Simulation summary

Compound & Symmetry & Case & Functional & Remark & Result \\
\hline
Os2Al3 & I4/mmm, No. 139 & aluminum vacancy & r2SCAN + transition-state theory with r2SCAN vibrations & this method missed its lab check on diffusion in compounds; uses lower magnetic states in which it wasn't relaxed & log10 of the defect diffusivity in the basal plane in cm²/s at 300 °C -11.2 \\
RuSi & Pm-3m & Ru on Si's site paired with one Si vacancy & RPBE + transition-state theory with r2SCAN vibrations & the same calculation in r2SCAN missed its lab check on diffusion in compounds; uses lower magnetic states in which it wasn't relaxed & log10(D_defect / cm² s⁻¹) at 300 °C -17.1 \\